{"formula": "YThB₅", "sg": "C2/c, monoclinic", "case": "(111) face", "xc": "DFT (r2SCAN)", "surface energy [J/m²]": 1.55}